Computed values

Within DFT-r2SCAN, rhombohedral Hf2NbCo9 (R-3m, no. 166) (at the lattice parameters of Hf2ZrCo9) is found to have a density of states within about 0.4 eV of the Fermi level of 1.352 states/eV per atom.